tetragonal TaAgGa$_{2}$ (space group P4/mmm, No. 123) was studied in PBEsol, where its frequency of the lowest Γ-point optical mode (negative values denote imaginary frequencies) equals 96.11 cm⁻¹.

Within PET-OMAD-S (machine-learned potential), rhombohedral Nb$_{2}$V$_{3}$Al (space group R$\bar{3}$m, No. 166) (-2.4% (11$\bar{2}$0) biaxial strain) is found to have a frequency of the lowest Γ-point optical mode (negative values denote imaginary frequencies) of 121.0 cm⁻¹.

Within r2SCAN, rhombohedral CsBiIn$_{2}$Br$_{6}$ (space group R3, No. 146) is found to have a frequency of the lowest Γ-point optical mode (negative values denote imaginary frequencies) of 22.38 cm⁻¹.

Within PET-OMAD-S (machine-learned potential), gamma-Ge$_{3}$N$_{4}$ (+1% strain applied along the [001] axis) is found to have a frequency of the lowest Γ-point optical mode (negative values denote imaginary frequencies) of 144.3 cm⁻¹.

rhombohedral Pb$_{3}$SnSTe$_{3}$ (space group R3m, No. 160) was studied in PBEsol, where its frequency of the lowest Γ-point optical mode (negative values denote imaginary frequencies) equals 35.63 cm⁻¹.

rhombohedral CdZn$_{4}$SeTe$_{4}$ (space group R3m, No. 160) was studied in HSE06, where its frequency of the lowest Γ-point optical mode (negative values denote imaginary frequencies) equals 27.54 cm⁻¹.

Within HSE06, orthorhombic YWO$_{4}$ (space group Cmmm, No. 65) (-3% (001) biaxial strain) is found to have a frequency of the lowest Γ-point optical mode (negative values denote imaginary frequencies) of -80.19 cm⁻¹.

tetragonal Ag$_{2}$ZnCl$_{4}$ (space group I$\bar{4}$2m, No. 121) was studied in HSE06, where its frequency of the lowest Γ-point optical mode (negative values denote imaginary frequencies) equals 32.48 cm⁻¹.

Within SevenNet-0 (machine-learned potential), hexagonal Fe$_{3}$Sn ([11$\bar{2}$0]–[0001] shear strain: +3.6%) is found to have a frequency of the lowest Γ-point optical mode (negative values denote imaginary frequencies) of 70.23 cm⁻¹.

Within r2SCAN, InAl2BP4 (space group Amm2) is found to have a frequency of the lowest Γ-point optical mode (negative values denote imaginary frequencies) of 64.69 cm⁻¹, a directionally averaged lattice thermal conductivity κ$_{L}$ at 300 K of 15.28 W/(m K) and an isotropic average of the lattice thermal conductivity tensor at 300 K in the absence of isotopic disorder of 15.34 W/(m K).

orthorhombic KH$_{2}$I (space group Pmmn, No. 59) was studied in r2SCAN+D3(BJ) (remark: doubtful), where its frequency of the lowest Γ-point optical mode (negative values denote imaginary frequencies) equals -189.8 cm⁻¹.

tetragonal Ba$_{2}$Co$_{2}$OSe$_{2}$F$_{2}$ (space group I4/mmm, No. 139) was studied in PBEsol, where its frequency of the lowest Γ-point optical mode (negative values denote imaginary frequencies) equals 36.82 cm⁻¹.

Within rev-vdW-DF2, orthorhombic B$_{4}$PAsSb$_{2}$ (space group Pmm2, No. 25) (at 6 GPa) is found to have a frequency of the lowest Γ-point optical mode (negative values denote imaginary frequencies) of 106.2 cm⁻¹.

Within PBEsol, ecandrewsite (ZnTiO$_{3}$) (-1.2% (0001) biaxial strain) is found to have a frequency of the lowest Γ-point optical mode (negative values denote imaginary frequencies) of 139.4 cm⁻¹, a mean electronic dielectric constant ε$_{∞}$ of 5.883, a n$_{∞}$ (orientational average) of 2.425 and a n$_{e}$ − n$_{o}$ of -0.212.

cubic Sr$_{4}$O$_{3}$ (space group P$\bar{4}$3m, No. 215) was studied in PBEsol, where its frequency of the lowest Γ-point optical mode (negative values denote imaginary frequencies) equals 104.9 cm⁻¹, its directionally averaged lattice thermal conductivity κ$_{L}$ at 300 K equals 9.495 W/(m K) and its isotropic average of the lattice thermal conductivity tensor at 300 K in the absence of isotopic disorder equals 9.555 W/(m K).

triclinic K$_{4}$PtP$_{2}$S$_{8}$ (space group P$\bar{1}$, No. 2) was studied in B3LYP, where its frequency of the lowest Γ-point optical mode (negative values denote imaginary frequencies) equals 41.47 cm⁻¹.

Within PBEsol, cubic Y$_{3}$GaN (space group Pm$\bar{3}$m, No. 221) is found to have a frequency of the lowest Γ-point optical mode (negative values denote imaginary frequencies) of 108.2 cm⁻¹, an electron-phonon mass enhancement parameter λ of 0.228 and a mean free path of electrons at 300 K of 9.338 nm.

Within r2SCAN, GaAl3As2P2 (space group P3m1) is found to have a frequency of the lowest Γ-point optical mode (negative values denote imaginary frequencies) of 58.80 cm⁻¹.

Within HSE06, orthorhombic CdZnSe$_{2}$ (space group Pmc2$_{1}$, No. 26) is found to have a frequency of the lowest Γ-point optical mode (negative values denote imaginary frequencies) of 39.45 cm⁻¹.

orthorhombic Y$_{3}$SbS$_{2}$ (space group Immm, No. 71) was studied in r2SCAN, where its frequency of the lowest Γ-point optical mode (negative values denote imaginary frequencies) equals 74.59 cm⁻¹.

tetragonal MoZnAl$_{2}$ (space group I$\bar{4}$m2, No. 119) was studied in optPBE-vdW, where its frequency of the lowest Γ-point optical mode (negative values denote imaginary frequencies) equals 138.9 cm⁻¹.

tetragonal YRuSi (space group P4/nmm, No. 129) was studied in HSE06, where its frequency of the lowest Γ-point optical mode (negative values denote imaginary frequencies) equals 129.8 cm⁻¹.

CdZn5S4Se2 (space group P3m1) was studied in PET-OMat-S (machine-learned potential), where its frequency of the lowest Γ-point optical mode (negative values denote imaginary frequencies) equals 32.32 cm⁻¹, its directionally averaged lattice thermal conductivity κ$_{L}$ at 300 K equals 7.276 W/(m K), its κ$_{L}$ perpendicular to c at 300 K equals 7.681 W/(m K), its κ$_{L}$,c(300 K) equals 6.467 W/(m K) and its isotropic average of the lattice thermal conductivity tensor at 300 K in the absence of isotopic disorder equals 7.517 W/(m K).

YNi4Al (space group Cmmm) was studied in PBEsol, where its frequency of the lowest Γ-point optical mode (negative values denote imaginary frequencies) equals 116.7 cm⁻¹, its electron-phonon mass enhancement parameter λ equals 0.171 and its mean free path of electrons at 300 K equals 11.60 nm.